DFT results

Mg12CdAgIn2 (I4/mmm) / LDA (remark: doubtful: it includes the strain energy of another functional's geometry) / ΔE_mix vs. P4/mmm Mg₆AgIn and P4/mmm Mg₆CdIn 0.912 meV/atom